Formula & Case & Functional & Remark & Result \\
\hline
gas-phase reaction Hf(NEt2)(OMe)3 → Hf(OMe)3 + NEt2 & - & a collision-limit estimate on PBE0-D3(BJ) & not checked against measurements & upper limit of log10 k∞ (k∞ in s⁻¹) at 200 °C -19.1; upper limit of log10 k∞ (k∞ in s⁻¹) at 300 °C -12.2; upper limit of log10 k∞ (k∞ in s⁻¹) at 400 °C -7.4 \\
the gas-phase reaction [ZnMe(SH)]2 → 2 ZnMe(SH) & - & a collision-limit estimate on PBE0-D3(BJ) & not checked against measurements & upper limit of log10 k∞ (k∞ in s⁻¹) at 200 °C 10.1; upper limit of log10 k∞ (k∞ in s⁻¹) at 300 °C 11.6; upper limit of log10 k∞ (k∞ in s⁻¹) at 400 °C 12.7 \\
the gas-phase reaction Cr(CO)5(NMe3) → Cr(CO)5 + NMe3 & - & a collision-limit estimate on PBE0-D3(BJ) & not checked against measurements & upper limit of log10 k∞ (k∞ in s⁻¹) at 200 °C 4.8; upper limit of log10 k∞ (k∞ in s⁻¹) at 300 °C 7.2; upper limit of log10 k∞ (k∞ in s⁻¹) at 400 °C 8.8 \\
the gas-phase reaction LaCp2(OiPr) → LaCp2 + OiPr & - & a collision-limit estimate on ωB97M(2)//PBE0-D3(BJ) & not checked against measurements & upper limit of log10 k∞ (k∞ in s⁻¹) at 200 °C -33.8; upper limit of log10 k∞ (k∞ in s⁻¹) at 300 °C -24.5; upper limit of log10 k∞ (k∞ in s⁻¹) at 400 °C -18.0 \\
gas-phase reaction WOF4(NCMe) → WOF4 + MeCN & NCMe: acetonitrile & a collision-limit estimate on CCSD(T)//PBE0-D3(BJ) & not checked against measurements & upper limit of log10 k∞ (k∞ in s⁻¹) at 200 °C 8.7; upper limit of log10 k∞ (k∞ in s⁻¹) at 300 °C 10.2; upper limit of log10 k∞ (k∞ in s⁻¹) at 400 °C 11.3 \\
the gas-phase reaction Cu(hfac)(PH3) → Cu(hfac) + PH3 & hfac: hexafluoroacetylacetonato & a collision-limit estimate on ωB97M(2)//PBE0-D3(BJ) & not checked against measurements & upper limit of log10 k∞ (k∞ in s⁻¹) at 200 °C -0.8; upper limit of log10 k∞ (k∞ in s⁻¹) at 300 °C 2.4; upper limit of log10 k∞ (k∞ in s⁻¹) at 400 °C 4.6 \\
the gas-phase reaction Rh(Me-amd)3 → Rh(Me-amd)2 + Me-amd & Me-amd: N,N'-dimethylacetamidinato & a collision-limit estimate on PBE0-D3(BJ) & not checked against measurements & upper limit of log10 k∞ (k∞ in s⁻¹) at 300 °C -0.5; upper limit of log10 k∞ (k∞ in s⁻¹) at 400 °C 2.6 \\
gas-phase reaction NbF5(PH3) → NbF5 + PH3 & - & a collision-limit estimate on ωB97M-V//PBE0-D3(BJ) & not checked against measurements; at the collision or kT/h limit & upper limit of log10 k∞ (k∞ in s⁻¹) at 400 °C 13.1 \\